First-principles data

Calculations on boron monoselenide (BSe) in P-3m1 with HSE06+BSE yield a binding energy of the lowest zero-momentum exciton of 0.296 eV, an EX (lowest bright state) of 3.726 eV and a n_BSE(589 nm) of 2.827.